{"compound": "hexagonal CePtSb", "space_group": "P6_3mc, No. 186", "method": "DFT-PBE", "calculated density [g/cm3]": 10.32, "E_compound − E_competing phases [meV per atom]": 26, "cohesion energy [eV per atom]": 5.25, "density of states at the Fermi level [per eV per atom]": 1.79}
{"compound": "orthorhombic V3NiN", "space_group": "Cmcm, No. 63", "method": "DFT-PBE", "cell volume per atom [Å3/atom]": 11.3}